Calculated properties

HSE06 predicts that Sr8SnPbO12 (space group R-3) (+2% uniaxial strain along [11-20]) has a calculated bandgap of 3.70 eV. HSE06 gives BePb3S4 (space group P-43m) (on the lattice of BeCd3S4) a calculated bandgap of 0.00 eV. HSE12 predicts that NaLi2AcP2 (space group P-3m1) (-1.6% uniaxial strain along [0001]) has a calculated bandgap of 1.70 eV. HSEsol predicts that HfZr2TiN4 (space group Pmm2) has a calculated bandgap of 0.00 eV. r2SCAN gives Pt2In (space group P63/mmc) (at 5 GPa) a calculated bandgap of 0.00 eV. r2SCAN predicts that Cr8Ru (space group I4/mmm) (+3% biaxial strain in the (001) plane, other dimensions held) has a calculated bandgap of 0.00 eV. HSE06 predicts that Ba2CdSe2F2 (space group P-4m2) has a calculated bandgap of 2.88 eV. SG4 predicts that PdSn3P4 (space group I-42m) has a calculated bandgap of 0.00 eV. HSE06 gives rhombohedral BiFeO3 (space group R3c) (+2% biaxial strain in the (11-20) plane) (remark: doubtful: the k-points may have missed a band edge, or a crossing of bands) a calculated bandgap of 3.58 eV. PBEsol0 predicts that Sc2Y2GaN5 (space group R-3m) (on the lattice of Sc2In2GaN5) has a calculated bandgap of 1.75 eV. r2SCAN gives CrCu2ZnN (space group P4/mmm) (-4.5% biaxial strain in the (001) plane) a calculated bandgap of 0.00 eV. HSE12 gives MnCu5Al (space group P4/mmm) (remark: not the ground state) a calculated bandgap of 0.00 eV. r2SCANh predicts that CoTeMoO6 (space group P2_12_12) (remark: not the ground state) has a calculated bandgap of 2.78 eV. r2SCAN predicts that CuGa2SbS2 (space group I-4m2) (on the lattice of CuGa2AsS2) has a calculated bandgap of 0.00 eV. HSE03+SOC gives AuSi4As2 (space group C2/m) (on the lattice of AuSi4P2) a calculated bandgap of 0.00 eV. PBEsol gives CV2 (space group Pbcn) (-2% uniaxial strain along [100]) a calculated bandgap of 0.00 eV. Experimentally, unstrained VC0.5 (alloy, orthorhombic, Pbcn) has a band gap of 0 eV (a metal, no gap). GW (G₀W₀@HSE06) predicts that GeCl3 (space group R-3) (at 4 GPa) has a calculated bandgap of 6.72 eV. r2SCAN predicts that NbCo2NiSi5 (space group P3m1) (+0.5% uniaxial strain along [1-100]) has a calculated bandgap of 0.00 eV. evGW@r2SCAN gives CFN (space group Pmmn) a calculated bandgap of 11.36 eV. HSE06 gives Y3Au2Cd3 (space group P-62m) a calculated bandgap of 0.00 eV. r2SCAN gives Sc2Au2Zn3 (space group C2/m) (+2.4% biaxial strain in the (100) plane) a calculated bandgap of 0.00 eV. PBEsol gives Mg3Nb6O11 (space group P-3m1) (-1.5% biaxial strain in the (0001) plane) (remark: doubtful: the gap is so narrow that the bands may be crossed or inverted) a calculated bandgap of 0.14 eV. TASK gives NaCuCdS2 (space group P3m1) (at 1.5 GPa) a calculated bandgap of 1.28 eV. r2SCAN+rVV10 gives Pb3HgS2Se2 (space group R3m) a calculated bandgap of 0.78 eV.